compound  space group  method  remark  result  expt.
K2MnF2Cl4  I4/mmm  WC  doubtful  reciprocal of the direction-averaged inverse hole effective mass 1.254 m_0  -
Ba2TlO3Br  P4/nmm  r2SCAN meta-GGA  -  reciprocal of the direction-averaged inverse hole effective mass 0.763 m_0  -
BiSbTe3  P2/m  r2SCAN+D3(BJ)  -  reciprocal of the direction-averaged inverse hole effective mass 0.129 m_0; highest Gamma-point phonon wavenumber of the calculated cell 161.8 cm^-1; ΔE_mix vs. R-3m Sb2Te3 and R-3m Bi2Te3 2.220 meV atom⁻¹  BiSbTe3 (R-3m): hole mass = 0.14 m_e (single crystal, cyclotron mass, field normal to sample surface, p-type metallic sample, Shubnikov-de Haas oscillations)
Ti3SO5  P31m  HSE06+D3(BJ)  doubtful  reciprocal of the direction-averaged inverse hole effective mass 2.643 m_0  -
SrLaNS  R3m  DFT (PBEsol)  -  reciprocal of the direction-averaged inverse hole effective mass 1.088 m_0; Hill shear modulus 41.70 GPa; VRH Young's modulus 107.1 GPa; stiffness matrix element C11 135.2 GPa; stiffness matrix element C12 63.60 GPa  -
ScNbS4  P2/c  vdW-DF2  -  reciprocal of the direction-averaged inverse hole effective mass 0.298 m_0  -
Ba2InRh3O8  R3m  r2SCAN meta-GGA  doubtful  reciprocal of the direction-averaged inverse hole effective mass 2.698 m_0  -
Ba2SrPbSe4  P2/m  LDA (VWN)  doubtful  reciprocal of the direction-averaged inverse hole effective mass 0.626 m_0  -
RbCdSb  P63/mmc  r2SCAN meta-GGA  -  reciprocal of the direction-averaged inverse hole effective mass 0.070 m_0  -
MgZn4S2Se3  R3m  r2SCAN meta-GGA  -  reciprocal of the direction-averaged inverse hole effective mass 0.393 m_0  -
Rb2Li2OBr2  I4/mmm  DFT (PBEsol)  doubtful  reciprocal of the direction-averaged inverse hole effective mass 3.560 m_0  -
GeB2ZrS3O3  P1  r2SCAN+rVV10  -  reciprocal of the direction-averaged inverse hole effective mass 1.732 m_0  -
KLiSeO4  F-43m  MN15-L  doubtful  reciprocal of the direction-averaged inverse hole effective mass 2.286 m_0  -
Mg2SeS3  Pm  r2SCAN+D4  doubtful  reciprocal of the direction-averaged inverse hole effective mass 0.651 m_0  -
Mg6S5Se  P-3m1  TASK  -  reciprocal of the direction-averaged inverse hole effective mass 0.583 m_0  -
In2Al2P3Bi  Amm2  r2SCAN meta-GGA  -  reciprocal of the direction-averaged inverse hole effective mass 0.151 m_0  -
Mg2CdZn3S6  P3m1  r2SCAN meta-GGA  doubtful  reciprocal of the direction-averaged inverse hole effective mass 0.659 m_0  -
BaMgSe2  R3m  MS2  -  reciprocal of the direction-averaged inverse hole effective mass 0.394 m_0  -
half-Heusler VCoGe  -  DFT-LDA  doubtful  reciprocal of the direction-averaged inverse hole effective mass 0.688 m_0  -
HfZrPtSe3STe2  Cm  r2SCAN+D3(BJ)  -  reciprocal of the direction-averaged inverse hole effective mass 0.313 m_0; highest Gamma-point phonon wavenumber of the calculated cell 370.9 cm^-1  -
CaYAuTe3  Cmcm  DFT (PBEsol)  -  reciprocal of the direction-averaged inverse hole effective mass 0.237 m_0; Hill shear modulus 14.99 GPa; VRH Young's modulus 40.47 GPa; highest Gamma-point phonon wavenumber of the calculated cell 177.5 cm^-1; Poisson's ratio from the Hill-averaged bulk and shear moduli 0.350; isotropic aggregate V_P 3.038 km/s  -
GaAl2PSb2  Imm2  TM  -  reciprocal of the direction-averaged inverse hole effective mass 0.196 m_0  -
K2CdCl2Br2  I4/mmm  HSE06 hybrid DFT  doubtful  reciprocal of the direction-averaged inverse hole effective mass 1.667 m_0  -
Na2Li2CaP2  R-3m  AK13  doubtful  reciprocal of the direction-averaged inverse hole effective mass 0.695 m_0  -
Sc2InAl2N5  I4mm  DFT (PBEsol)  -  reciprocal of the direction-averaged inverse hole effective mass 0.537 m_0; Hill shear modulus 146.5 GPa; VRH Young's modulus 356.0 GPa; stiffness matrix element C11 429.4 GPa; stiffness matrix element C12 64.54 GPa  -
Ga2BNP2  Cm  DFT-LDA  doubtful: the gap is so narrow that the bands may be inverted  reciprocal of the direction-averaged inverse hole effective mass 0.279 m_0  -
Sc2InF7  Cmmm  DFT (PBEsol)  -  reciprocal of the direction-averaged inverse hole effective mass 2.961 m_0; Hill shear modulus 35.46 GPa; VRH Young's modulus 93.16 GPa; Poisson's ratio from the Hill-averaged bulk and shear moduli 0.314; isotropic aggregate V_P 5.740 km/s; polycrystalline shear wave velocity 2.992 km/s  -
Sn3AsO4F3  R3  DFT (PBEsol)  doubtful: two programs disagree under PBEsol  reciprocal of the direction-averaged inverse hole effective mass 2.507 m_0  -
PdIn2F6  Fm-3m  TASK  -  reciprocal of the direction-averaged inverse hole effective mass 1.879 m_0  -
CaAlAsO  P63mc  DFT (PBEsol)  -  reciprocal of the direction-averaged inverse hole effective mass 0.324 m_0; Hill shear modulus 42.95 GPa; VRH Young's modulus 107.4 GPa; stiffness matrix element C11 141.0 GPa; stiffness matrix element C12 49.02 GPa  -
KRbTe  F-43m  DFT-LDA  doubtful  reciprocal of the direction-averaged inverse hole effective mass 2.321 m_0  -
In2S2Se  Imm2  mTASK  -  reciprocal of the direction-averaged inverse hole effective mass 1.123 m_0  -